DFT-PBEsol run on Pd4 cluster on Ru(0001), most favorable adsorption geometry found, cluster unreacted with the surface (remark: the same calculation in r2SCAN+rVV10 missed its lab check; a larger cell may hold a lower, longer shape) finished: binding energy per atom against isolated adatoms (positive if bound) = 0.28 eV, energy to detach one atom as an isolated adatom = 0.42 eV, energy per atom relative to the bulk metal = 0.05 eV, binding energy per atom against free atoms (positive if bound) = 4.39 eV, energy to split into adsorbed clusters of 2 and 2 atoms = 0.63 eV
r²SCAN+rVV10 run on clean distorted cubic TaN(100) surface with an adsorbed Mg_3 cluster, most favorable adsorption geometry found, cluster unreacted with the surface (remark: this method missed its lab check; the slab's magnetism may be an artefact; a cluster changed between flat and heaped in this method; a soft, vacancy-free slab, unlike the real crystal) finished: binding energy per atom against isolated adatoms (positive if bound) = 0.41 eV, energy to detach one atom as an isolated adatom = 0.65 eV, energy per atom relative to the bulk metal = 0.08 eV, binding energy per atom against free atoms (positive if bound) = 1.74 eV
HSE06+D3(BJ)//r²SCAN+rVV10 run on W_2/Si(100)-(2×1) with each dimer capped by one NH2 and one H, all NH2 groups lying along one side of the row, lowest-energy configuration found, surface reaction allowed (remark: the same calculation in r2SCAN+rVV10 missed its lab check; an atom lies within the surface; may include a change of the surface itself; includes the cost of raising sunken adatoms to the surface; it reacts with the surface, and a lower structure may well be missing; the program warned about an electronic state) finished: binding energy per atom against isolated adatoms (positive if bound) = 0.89 eV
RPBE run on cluster of 4 Ta atoms on the bare TiN(100) surface, most favorable adsorption geometry found, cluster unreacted with the surface (remark: the same calculation in r2SCAN+rVV10 missed its lab check) finished: binding energy per atom against isolated adatoms (positive if bound) = 2.14 eV, energy to detach one atom as an isolated adatom = 3.83 eV, energy per atom relative to the bulk metal = 1.91 eV, binding energy per atom against free atoms (positive if bound) = 5.57 eV, energy to split into adsorbed clusters of 2 and 2 atoms = 3.51 eV
rev-vdW-DF2 run on Pd_5 cluster on 1L-MoS2, most favorable adsorption geometry found, cluster unreacted with the surface (remark: the same calculation in r2SCAN+rVV10 missed its lab check) finished: binding energy per atom against isolated adatoms (positive if bound) = 0.26 eV, energy to detach one atom as an isolated adatom = 0.44 eV, energy per atom relative to the bulk metal = 1.43 eV, binding energy per atom against free atoms (positive if bound) = 2.59 eV, energy to split into adsorbed clusters of 3 and 2 atoms = 0.66 eV
r²SCAN+rVV10 run on adsorbed iridium cluster of 5 atoms on clean monoclinic HfO2(-111), most favorable adsorption geometry found, cluster unreacted with the surface (remark: this method missed its lab check; rests on an intact structure that is metastable against reacting with the surface) finished: binding energy per atom against isolated adatoms (positive if bound) = 2.09 eV, energy to detach one atom as an isolated adatom = 2.75 eV, energy to split into adsorbed clusters of 3 and 2 atoms = 2.89 eV
rev-vdW-DF2 run on Mo_6 on ML 1T-PtSe2, most favorable adsorption geometry found, cluster unreacted with the surface (remark: the same calculation in r2SCAN+rVV10 missed its lab check; a larger cell may hold a lower, longer shape; rests on an intact structure that is metastable against reacting with the surface) finished: binding energy per atom against isolated adatoms (positive if bound) = 2.13 eV, energy to detach one atom as an isolated adatom = 3.48 eV, energy per atom relative to the bulk metal = 2.31 eV, binding energy per atom against free atoms (positive if bound) = 4.45 eV, energy to split into adsorbed clusters of 4 and 2 atoms = 4.49 eV, energy to split into adsorbed clusters of 3 and 3 atoms = 3.93 eV
HSE06+D3(BJ)//r²SCAN+rVV10 run on a 4-atom Ni cluster on bare β-Si3N4(0001), lowest form found, unreacted with the surface (remark: the same calculation in r2SCAN+rVV10 missed its lab check; the program warned about an electronic state; the surface is metastable, as it has a lower form) finished: binding energy per atom against isolated adatoms (positive if bound) = 0.08 eV, binding energy per atom against free atoms (positive if bound) = 4.04 eV, energy to split into adsorbed clusters of 2 and 2 atoms = 0.22 eV